crystal & symmetry & functional & remark & magnetic moment [μB per atom] & experimental value \\
\hline
PbCl$_4$ & P2$_1$/m & DFT-PBE & - & 0.0 & - \\
Cs$_2$LiFe$_2$S$_4$ & C2 & DFT-r2SCAN & - & 0.0 & - \\
MnNi$_5$CuAl & Immm & DFT-r2SCAN & - & 0.7 & - \\
RhPtGe & Pnma & DFT-r2SCAN & - & 0.0 & - \\
PuF$_4$ & Fmm2 & DFT-r2SCAN & - & 0.8 & - \\
LiBiP$_2$O$_7$ & C2 & DFT-r2SCAN & - & 0.0 & - \\
Tl$_2$TeCl$_6$ & Fm$\bar{3}$m & r2SCAN+rVV10 & - & 0.0 & - \\
IrIn$_4$ & Im$\bar{3}$m & DFT-r2SCAN & - & 0.0 & - \\
tetragonal FeV$_2$O$_4$ & - & DFT-r2SCAN & - & 0.0 & FeV2O4 (spinel, Fd-3m): saturation moment per atom 0.279 μB (4.2 K) \\
As$_3$PO$_2$S$_3$ & P2$_1$/m & r2SCAN+D4 & - & 0.0 & - \\
Cs$_3$NbTe$_4$ & P$\bar{4}$2$_1$c & DFT-r2SCAN & - & 0.0 & - \\
α-MoGe$_2$ & - & DFT-r2SCAN & - & 0.0 & - \\
CoMnSe$_2$ & Cm & DFT-r2SCAN & - & 0.5 & - \\
NbTeBr$_3$ & P2/c & r2SCAN+D4 & - & 0.0 & - \\
Ti$_2$Co$_4$TlIn & R$\bar{3}$m & DFT-r2SCAN & - & 0.0 & - \\
LiSr$_2$Mg$_2$N$_3$ & C2/c & DFT-PBE & - & 0.0 & - \\
Rh$_3$Zn & Pm$\bar{3}$m & DFT-PBE & - & 0.0 & - \\
CsZnAs & P63/mmc & DFT-PBE & - & 0.0 & - \\
URePN & P4/nmm & DFT-r2SCAN & - & 0.4 & - \\
TaV$_2$CAs & Cmcm & DFT-r2SCAN & - & 0.0 & - \\
LuBO$_3$ & Cm & DFT-PBE & - & 0.0 & - \\
BaCrSe$_2$ & Pmmn & DFT-r2SCAN & the magnetic order is undecided & 1.0 & - \\
SrCuScS3 & Cmcm & r2SCAN+rVV10 & - & 0.0 & - \\
Sc$_3$SiC & P4/mbm & DFT-PBE & - & 0.0 & - \\
CaLaNi2Sb2 & P63/mmc & DFT-r2SCAN & - & 0.0 & - \\
Be$_2$(CO$_3$)Br$_2$ & P321 & r2SCAN+rVV10 & - & 0.0 & - \\
Li$_3$Fe$_3$GeAs$_2$ & P$\bar{6}$2m & DFT-r2SCAN & - & 0.0 & - \\
Ba$_2$NiMnO$_6$ & Fm$\bar{3}$m & r2SCAN+U & - & 0.3 & - \\
Na$_2$CuCdF$_7$ & Imma & DFT-HSE06 & - & 0.0 & - \\
Co3Ni2Rh & Amm2 & r2SCAN+rVV10 & - & 1.3 & - \\
TlInSe$_2$ & I$\bar{4}$m2 & HSEsol & - & 0.0 & - \\
YCuAs & Pnma & DFT-r2SCAN & - & 0.0 & - \\